Simulation summary

reaction MoCp(CO)2(NO)* → MoCp(CO)2* + NO* on Mo(321) precovered with 10.8 H per nm², 1.67 nm² cell by rev-vdW-DF2 (remark: a lower path, on which other bonds change too, may exist) => Mo-N distance in the transition state (breaking bond) 3.10 Å, magnitude of the transition state's imaginary frequency (rigid slab) 42 cm-1, net Bader charge on the adsorbate in the transition state -3.49 e, zero-point correction to the forward barrier -0.03 eV